Simulation summary

compound & space group & system & experimental value & functional & remark & result \\
\hline
Ge₄Se₃Te & Pm & - & - & vdW-DF-cx & - & hole effective mass (harmonic mean over directions) 0.356 mₑ \\
MgZnO2 & Cm & -1% biaxial strain in the (010) plane & - & PBEsol & - & strain-induced change in total energy 1.300 meV per atom; mean biaxial stress (tension positive) -1.615 GPa \\
Sr₂GaMnO₅F & Pmmm & - & - & r2SCAN & not the ground state; doubtful: it includes the strain energy of another functional's geometry & formation energy -2.72 eV per atom \\
Pb2SnTiO6 & Pmm2 & - & - & MACE-MPA-0 (machine-learned potential) & - & lowest zone-centre optic mode frequency (negative when imaginary) -40.90 1/cm \\
YErV₂O₈ & I-4 & ε_biax = +1.5% in the (001) plane & - & PBEsol & - & lattice strain perpendicular to the (001) planes -1.333 % \\
PdNi₃Ge₂Si₂ & Pm & - & - & LDA & - & DOS within ~0.2 eV of EF 0.268 states/eV per atom \\
Nb₂CN & Imma & - & - & SevenNet-0 (machine-learned potential) & - & volume per atom 11.3 Å3/atom \\
Sr2ZrTiO6 & I4/m & -1% uniaxial strain along [001] & - & HSE03 & - & theoretical VBM–CBM gap 3.92 eV \\
InLiO & P4/mmm & ε_biax = +1% in the (001) plane & - & LDA & - & theoretical VBM–CBM gap 0.00 eV \\
In₆PAs₅ & P3m1 & ε_biax = +1.2% in the (0001) plane & - & r2SCAN & - & strain-induced change in total energy 3.074 meV per atom; mean biaxial stress (tension positive) 1.411 GPa \\
CdGeAs₂ & Aem2 & - & CdGeAs2 (I-42d): density 5.6 g/cm³ (crystalline state) & r2SCAN & - & unit-cell parameter a 8.422 Å; unit-cell edge length b 8.382 Å; lattice constant c 11.57 Å; ρ 5.449 g/cc; average nearest-neighbor distance ⟨dNN⟩ 2.468 Å \\
Heusler Rh₂CuSn & Fm-3m & ε_biax = +2.4% in the (001) plane & - & r2SCAN & - & DOS within ~0.2 eV of EF 0.358 states/eV per atom; mean Fermi velocity ⟨vF⟩ 5.666 10⁵ m/s; strain-induced change in total energy 9.893 meV per atom; mean biaxial stress (tension positive) 4.824 GPa \\
GdLaAg₄Sn₄ & P4mm & ε_biax = +1% in the (110) plane & - & SevenNet-0 (machine-learned potential) & - & strain-induced change in total energy 1.073 meV per atom; mean biaxial stress (tension positive) 0.704 GPa \\
Mo₄S₇Se & P3m1 & biaxially strained by -1.5% in the (0001) plane, cell otherwise fixed & - & GFN1-xTB (tight binding) & doubtful: it relaxed to a cell whose proportions differ from the given one's by over 8% & hole effective mass (harmonic mean over directions) 1.088 mₑ; strain-induced change in total energy 4.798 meV per atom; mean biaxial stress (tension positive) -2.920 GPa \\
YGaAlN3 & Cm & - & - & PET-MAD-S 1.6+D3(BJ) (machine-learned potential) & - & G_VRH 75.33 GPa; Hill Young's modulus EH 197.2 GPa \\
TaNb₂C₃ & P-6m2 & ε_biax = -1.2% in the (0001) plane & - & PBEsol & - & DOS within ~0.4 eV of EF 0.416 states/eV per atom; strain-induced change in total energy 7.216 meV per atom; mean biaxial stress (tension positive) -7.555 GPa \\